First-principles data

Task: estimate the r²SCAN result for a Ga dangling bond (backed by three N) with added H near the interface of SiO2 on GaN(1-100) (GaN side of interface 1, d = 0.6 Å) (remark: one site in one model; a lower structure may be missing; not checked against measurements).
Answer: binding energy (positive if bound) relative to interstitial H 5.7 Å into the GaN (Fermi level at the CBM of GaN) 2.93 eV